Computed values

Crystal & Symmetry & Theory & MAE per unit volume [MJ/m³] & E$_{MCA}$ [meV per magnetic atom] \\
\hline
MnCr3Te8 & R-3m & r2SCAN with spin–orbit coupling & -1.78 & -0.89 \\